Calculated properties

We ran HSE06 on the (100) surface of CsAgF3 (I4/mcm) (ending in F over CsAgF, from the bulk band edges) and found that its electron affinity χ is 5.8 eV.
When a (0 1 0)-oriented Sr2IrO8H8 surface (P21/c, #14) (outermost layer H, subsurface O, from the bulk band edges) is calculated with HSE06, the electron affinity χ is 3.1 eV.
When a (0 0 1)-oriented Ba2SiTe2S2 surface (P21/m, #11) (outermost layer Ba, subsurface Te, from the bulk band edges) is calculated with HSE06, the electron affinity χ is 1.8 eV.
When a (1 0 0)-oriented CoSi3P3 surface (P21, #4) (outermost layer Si, subsurface 2 P, Si and Si, from the bulk band edges) is calculated with r²SCAN, the electron affinity χ is 4.1 eV.
We ran HSE06 on a (0 1 1)-oriented SnZrF6 surface (P2/c, #13) (outermost layer F (out of ZrF), subsurface F, F, Zr (out of ZrF) and SnF, from the bulk band edges) and found that its electron affinity χ is 3.4 eV.
We ran r2SCAN+U on the (110) surface of CoCrO4 (Cmcm) (ending in O over Cr and 2 O, from the bulk band edges) and found that its electron affinity χ is 6.8 eV.
We ran HSE06 on a (0 1 0)-oriented CdSb-type zinc monoarsenide surface (outermost layer Zn, subsurface As, from the bulk band edges) and found that its electron affinity χ is 4.0 eV.
When the (0 1 0) facet of CaPbO3 (calcium metaplumbate) (Pnma, #62) (outermost layer O, subsurface Pb, from the bulk band edges) is calculated with HSE06, the electron affinity χ is 5.0 eV.
We ran HSE06 on the (010) surface of LaBN2 (P-1) (ending in N over B, from the bulk band edges) and found that its electron affinity χ is 2.3 eV.
When the (1 1 0) facet of cobalt blue (CoAl2O4) (outermost layer half a layer of Al, subsurface O, from the bulk band edges) is calculated with HSE06, the electron affinity χ is 1.6 eV.
We ran r2SCAN+U on the (3 3 1) facet of Cs2CoF6 (caesium hexafluorocobaltate(IV)) (Fm-3m, #225) (outermost layer 2 F, subsurface Cs, from the bulk band edges) and found that its electron affinity χ is 5.7 eV.
When a (1 0 1)-oriented Ruddlesden–Popper TiPrNaO4 surface (outermost layer O, subsurface Pr, from the bulk band edges) is calculated with r²SCAN (remark: 4f levels left out), the electron affinity χ is 2.2 eV.
We ran r²SCAN on the (101) surface of MgZn2O3 (Cc) (ending in MgZn2O3 over MgZn2O3, from the bulk band edges) and found that its electron affinity χ is 4.0 eV.
We ran HSE06 on a (1 1 1)-oriented zinc aluminate spinel surface (outermost layer half a layer of Al, subsurface Zn, from the bulk band edges) and found that its electron affinity χ is -0.6 eV.
We ran HSE06 on the (10-11) surface of Cu3VTeS3 (R3m) (ending in half a plane of Cu over 2 S, from the bulk band edges) and found that its electron affinity χ is 3.2 eV.
We ran HSE06 on the (0001) facet of geikielite (magnesium titanium trioxide) (R-3, #148) (outermost layer Mg, subsurface 3 O, from the bulk band edges) and found that its electron affinity χ is 1.5 eV.